Compound & Symmetry & Case & Method & Remark & Result & expt. \\
\hline
SnMn4O8 & C2/m & point defect V_O^× (site 3 of 3), 26-atom cell, from the pure elements & r2SCAN & not the ground state & E_f 3.78 eV & - \\
VTi4O8 & C2/m & point defect v_O^× (next to 2 Ti and 1 V), 26-atom cell & r2SCAN & - & average outward displacement of the defect's nearest neighbors 0.051 Å; displacement d_max of the most displaced host atom 0.163 Å & - \\
NiPd2Co2Fe5 & P4/mmm & - & r2SCAN & - & unit-cell parameter a 2.727 Å; cell parameter along the c axis 16.61 Å & - \\
In2Te2S3 & C2/m & - & r2SCAN+D3(BJ) & - & electron effective mass 0.17 m_0 & - \\
Na2AgBi3ZrS8 & C2/m & - & MACE-MPA-0 (machine-learned potential) & - & B0 40 GPa & - \\
HfTeHI & R3m & - & HISS+SOC & - & electron effective mass 0.48 m_0 & - \\
Al2Zn9Sc3 & C2/m & point defect Zr_Sc (12-fold site), 1 in 6 & PBEsol & - & ΔE_sub 0.28 eV & - \\
ordered Hg2NI0.75Cl0.25 & P-3m1 & - & SOGGA & - & ΔEf 0.16 eV per atom & - \\
Ga2MgSrBaAs4 & Cm & - & WC & - & average DOS within approximately ±0.4 eV of the Fermi level 0.151 states/eV per atom & - \\
AgH4WNS4 & I-4 & - & mBJ & - & energy at which optical absorption first reaches 10 per micrometre 2.286 eV; R at 589 nm 25.13 %; index of refraction at 589 nm 3.010; optical extinction coefficient at a wavelength of 589 nm 0.029; index of refraction at 193 nm 1.803; optical extinction coefficient at a wavelength of 193 nm 1.146 & - \\
InCrS3 & - & Sb substituting for S (next to 1 Cr and 2 In) in a sheet, 1 in 12 & MS0 & doubtful & workfunction 5.71 eV & - \\
y-Y2Si2O7 & - & point defect Br_O (site 3 of 5), 1 in 28 & r2SCAN & - & net spin magnetic moment per cell 1 μ_B; maximum atom-resolved spin moment 0.058 μ_B & - \\
LaMg2As2 & P-3m1 & (10-11) surface plane, 10.0 Å film & r2SCAN & - & average DOS within approximately ±0.2 eV of the Fermi level 0.438 states/eV per atom & - \\
NbZr3N3 & Cmcm & (001) surface plane, 11.5 Å film & r2SCAN & - & workfunction 2.98 eV & - \\
InP & P4_2/mnm & (001) surface plane, 14.6 Å film & HISS & - & theoretical E_gap 1.78 eV & bulk InP (phase not stated): band gap = 1.34 eV (ion-implanted) \\
Zn3Be2SSe4 & I-4m2 & (100) surface plane, 5.7 Å film & SevenNet-l3i5 (machine-learned potential) & - & E_surf 0.39 J m⁻² & - \\
Pd2MgSr & R-3m & (10-10) surface plane, 7.8 Å film & r2SCAN & - & E_surf 0.99 J m⁻² & - \\
Ni2PdCo2 & R3m & - & PBEsol & - & unit-cell parameter a 2.537 Å; cell parameter along the c axis 30.70 Å & - \\
Al2IrCr & Fm-3m & (110) surface plane, 6.4 Å film & PBEsol & - & E_surf 2.01 J m⁻² & - \\
ZrMn2Ge2 & - & film with its surfaces parallel to the (100) planes, about 8 Å thick (on the ordered crystal's own axes), with Ti for the outermost Mn & PBEsol+DMFT & - & largest long-lived d-shell local moment in the paramagnetic state 0.687 μ_B; largest equal-time local magnetic moment of any d shell 2.109 μ_B; mass enhancement m*/m 1.422 & - \\
Sc5In4Ga & P4/mmm & (110) surface, 9.0 Å film & r2SCAN+SOC & doubtful: it includes the strain energy of another functional's geometry & E_surf 1.05 J m⁻² & - \\
NiHf2P & P2_1/m & (010) surface plane, 7.1 Å film & PBEsol & - & average nearest-neighbor distance 2.415 Å; film thickness measured between the outermost atomic centers 5.539 Å; shortest interatomic contact 2.277 Å & - \\
ZnCdSiO4 & Cm & point defect Au_Zn (3-fold site), 1 in 4 & r2SCAN+D3(BJ)-ATM & - & net spin magnetic moment per cell 1 μ_B; maximum atom-resolved spin moment 0.372 μ_B & - \\
Cs2GeBrCl4I & I4mm & - & AM05 & doubtful: it includes the strain energy of another functional's geometry & ΔEf -1.45 eV per atom & - \\
Hf4AuZnC2 & P-6m2 & B substituting for C, 1 in 8 & PBEsol & - & average DOS within approximately ±0.4 eV of the Fermi level 0.627 states/eV per atom & - \\
PtGdSi & I4_1md & (110) surface plane, 11.6 Å film & PBEsol & - & average nearest-neighbor distance 2.552 Å; film thickness measured between the outermost atomic centers 10.07 Å; shortest interatomic contact 2.324 Å & - \\
HgZr & P4/mmm & point defect Ta_Zr, 1 in 16 & PBEsol & - & average DOS within approximately ±0.4 eV of the Fermi level 0.904 states/eV per atom & - \\
In3NSb2 & I-4m2 & Sn substituting for In (next to 4 Sb), 1 in 15 & v2-sregTM & - & average DOS within approximately ±0.4 eV of the Fermi level 0.223 states/eV per atom & - \\
cubic FeSrO3 & - & - & HSE06 & - & maximum atom-resolved spin moment 3.630 μ_B & ordered moment = 2.7 μB (cubic perovskite, for Fe, spiral order, near-stoichiometric oxygen) \\
SnCd2Se4 & I-4 & - & r2SCAN & - & ΔEf -0.60 eV per atom & - \\
SnBaF6 & Fm-3m & - & HSE06 & - & volume per atom 23.7 Å³ per atom & - \\
GaPd2Ba & R-3m & (11-20) surface plane, 8.8 Å film & HSEsol+SOC & doubtful & average DOS within approximately ±0.2 eV of the Fermi level 0.479 states/eV per atom & - \\